First-principles data

oxygen vacancy with incorporated nitrogen near the interface between amorphous HfO$_2$ and the amorphous In$_2$O$_3$ beneath it, 2.0 Å into the amorphous HfO2 from interface 1 / HSE06 (remark: one site in one model; not checked against measurements) / detachment energy of nitrogen as a free atom, with the charge state staying at 0: 4.34 eV
V_O–N complex near the a-SiO$_2$/a-InGaZnO$_4$ interface, model 2, 0.5 Å into the amorphous SiO2 from interface 2 / HSE06 (remark: one site in one model; includes a wider rearrangement of the stack; the passivant doesn't stay bonded at the defect; an unsure charge correction; not checked against measurements) / E$_b$(N) at E$_F$ = E$_V$ of a-InGaZnO$_4$ (vs. free N atom, E$_b$ > 0 means bound): 6.37 eV
an S vacancy with added N near the interface of amorphous SiO2 on monolayer MoS2, 1.5 Å into the monolayer MoS2 from interface 1 / r²SCAN+rVV10 (remark: one site in one model; a broken-symmetry spin state; not checked against measurements) / detachment energy of nitrogen as a free atom, with the charge state staying at -1: 6.57 eV / E$_b$ (>0 bound, free N atom reference) with E$_F$ at the CBM of ML MoS$_2$: 6.57 eV
sulfur vacancy with an added nitrogen atom near the interface of amorphous HfO$_2$ deposited on monolayer MoS$_2$, 1.5 Å into the monolayer MoS2 from interface 1 / HISS (remark: one site in one model; not checked against measurements) / detachment energy of nitrogen as a free atom, with the charge state staying at +1: 5.36 eV / detachment energy of nitrogen as a free atom, with the charge state staying at 0: 5.41 eV / passivation energy relative to a free N atom (positive for binding), E$_F$ at the valence-band edge of monolayer MoS$_2$: 5.36 eV / binding energy (positive if bound) relative to a free N atom, Fermi level at mid-gap of monolayer MoS$_2$: 5.58 eV / E$_b$ (>0 bound, free N atom reference) with E$_F$ at the CBM of ML MoS$_2$: 5.45 eV
complex of one oxygen vacancy and one added nitrogen atom near the boundary between an amorphous Al$_2$O$_3$ film and bixbyite-phase In$_2$O$_3$(001), 2.4 Å into the bixbyite In2O3 from interface 1 / r²SCAN (remark: one site in one model; the passivant doesn't stay bonded at the defect; includes a wider rearrangement of the stack; an unsure charge correction; not checked against measurements) / binding energy relative to an isolated N atom (positive when bound) with the Fermi level at the valence band maximum of bixbyite In$_2$O$_3$: 4.18 eV
oxygen vacancy with an added nitrogen atom near the interface of amorphous Al$_2$O$_3$ deposited on monolayer MoS$_2$, 1.5 Å into the amorphous Al2O3 from interface 1 / r²SCAN+rVV10 (remark: one site in one model; not checked against measurements) / detachment energy of nitrogen as a free atom, with the charge state staying at 0: 5.99 eV
an O vacancy with added N near the interface of SiO2 on GaN(1-100), 0.7 Å into the amorphous SiO2 from interface 1 / HSE06 (remark: one site in one model; includes a wider rearrangement of the stack; not checked against measurements) / detachment energy of nitrogen as a free atom, with the charge state staying at 0: 4.38 eV / N removal energy referenced to the free atom at E$_F$ = (E$_c$ + E$_v$)/2 of GaN (positive if bound): 4.38 eV / N removal energy referenced to the free atom at E$_F$ = E$_v$ + E$_g$ of GaN (positive if bound): 5.96 eV
oxygen vacancy with incorporated nitrogen near the interface between amorphous HfO$_2$ and the amorphous SiO$_2$ beneath it, 5.5 Å into the amorphous HfO2 from interface 1 / HSE06 (remark: one site in one model; a lower structure may be missing; not checked against measurements) / N binding energy with E$_F$ at midgap of a-HfO$_2$ (free-atom reference, positive = bound): 3.76 eV
O vacancy with added N near the interface of nitrided SiO2 on the polar faces of 4H-SiC, 0.9 Å into the amorphous SiO2 from interface 1, the Si face, (0001), of 4H-SiC against nitrided SiO2 / HSE06 (remark: one site in one model; its rebonding leaves an atom further out short of a bond; not checked against measurements) / detachment energy of nitrogen as a free atom, with the charge state staying at +1: 5.04 eV / E$_b$(N) (free-atom reference, E$_F$ = E$_V$ of 4H-SiC, positive if bound): 4.58 eV
oxygen vacancy with incorporated nitrogen near the interface between amorphous ZrO$_2$ and the amorphous SiO$_2$ beneath it, 0.3 Å into the amorphous ZrO2 from interface 1 / HISS (remark: one site in one model; a lower structure may be missing; the passivant doesn't stay bonded at the defect; includes a wider rearrangement of the stack; an unsure charge correction; not checked against measurements) / E$_b$(N) at E$_F$ = E$_V$ of a-ZrO$_2$ (vs. free N atom, E$_b$ > 0 means bound): 5.40 eV
N at an O vacancy near the interface of La-doped HfO$_2$/SiO$_2$ on Si(001), 0.2 Å into the amorphous HfO2 from interface 2, the first interface of SiO2 with HfO2 / HSE06 (remark: one site in one model; not checked against measurements) / detachment energy of nitrogen as a free atom, with the charge state staying at +1: 2.77 eV / detachment energy of nitrogen as a free atom, with the charge state staying at 0: 5.07 eV